Calculated properties

La₂Ni₃InSi₄ (space group P-4m2, no. 115) by DFT (r2SCAN) (remark: metallic, and in good metals electrons carry most of the heat) => ratio of bulk to shear moduli (K/G) 1.86, longitudinal acoustic velocity 5.58 km/s, sound velocity v_T (shear mode) 3.12 km/s, Debye-averaged speed of sound 3.48 km/s, Debye temperature (Θ_D) 400 K, κ_L,min 0.98 W m⁻¹ K⁻¹
Mg₃In₅ (space group I4/mmm, no. 139) by DFT (r2SCAN) (remark: metallic, and in good metals electrons carry most of the heat) => ratio of bulk to shear moduli (K/G) 2.91, longitudinal acoustic velocity 3.42 km/s, sound velocity v_T (shear mode) 1.66 km/s, Debye-averaged speed of sound 1.87 km/s, Debye temperature (Θ_D) 194 K, κ_L,min 0.46 W m⁻¹ K⁻¹
CaCu₃Al₂ (space group P6/mmm, no. 191) by DFT (r2SCAN) (remark: metallic, and in good metals electrons carry most of the heat) => ratio of bulk to shear moduli (K/G) 1.76, longitudinal acoustic velocity 5.75 km/s, sound velocity v_T (shear mode) 3.27 km/s, Debye-averaged speed of sound 3.64 km/s, Debye temperature (Θ_D) 429 K, κ_L,min 1.1 W m⁻¹ K⁻¹
Yb₈Si₁₁ (space group Imm2, no. 44) by DFT (r2SCAN) (remark: metallic, and in good metals electrons carry most of the heat) => ratio of bulk to shear moduli (K/G) 1.29, longitudinal acoustic velocity 4.31 km/s, sound velocity v_T (shear mode) 2.66 km/s, Debye-averaged speed of sound 2.93 km/s, Debye temperature (Θ_D) 320 K, κ_L,min 0.72 W m⁻¹ K⁻¹